DFT results

| Formula | Space group | Method | Calculated fundamental gap including spin–orbit effects [eV] |
|---|---|---|---|
| Sr2Pt3Sn4Ge | P-4m2 | DFT (r2SCAN) | 0.00 |
| tetragonal InAu₂Ca₂ | No. 127 | DFT (r2SCAN) | 0.00 |
| cubic La₂₁V₈C₁₂Bi₇ | No. 225 | DFT (r2SCAN) | 0.00 |
| monoclinic Ba₂GeSb₂ | No. 12 | r2SCAN+rVV10 | 0.06 |
| monoclinic AuTe₂Br | No. 8 | hybrid DFT (HSE06) | 0.00 |
| tetragonal AuNi₂Mg₂Sc₅ | No. 127 | DFT (r2SCAN) | 0.00 |
| cubic Ga₄Ir₄Ba₃ | No. 217 | DFT (r2SCAN) | 0.00 |
| Ta3Co3C | Fd-3m | DFT (r2SCAN) | 0.00 |
| monoclinic Y₆TeSe₅ | No. 12 | hybrid DFT (HSE06) | 0.00 |
| half-Heusler CuMgSb | - | hybrid DFT (HSE06) | 0.00 |
| orthorhombic SnAlP₁₄ | No. 62 | hybrid DFT (HSE06) | 0.00 |
| monoclinic Al₈Pt₃La₃ | No. 12 | DFT (r2SCAN) | 0.00 |